DFT-r2SCAN gives MnAu8Ga2 [P-1] a ΔH_f of -0.14 eV/atom.
DFT-r2SCAN gives SrPtAuIn [R3m, no. 160] a Fermi-level density of states g(E_F) in the presence of SOC of 0.44 per eV per atom.